Calculated properties

adsorbed CH2OH on the rhodium (211) surface already bearing 1.7 methylcyclopentadienyl groups per square nanometer, slab area 1.78 × 10⁻¹⁴ cm² per cell
functional: rev-vdW-DF2
remark: the layer has a lower arrangement that the search missed
shortest C-Rh distance (adsorbate C, surface Rh): 2.04 Å
shortest O-Rh distance (adsorbate O, surface Rh): 2.29 Å
d(C–H) in the adsorbate: 1.10 Å
d(C–O) in the adsorbate: 1.44 Å
d(O–H) in the adsorbate: 1.00 Å